First-principles data

At the DFT-HSE06 level, La4Fe2AlGaC2 in I4/mmm (remark: doubtful: the cell and its end members may not have kept one structure) shows an energy of mixing from La2FeGaC and La2FeAlC in the P4/mmm structure of 0.672 meV/atom.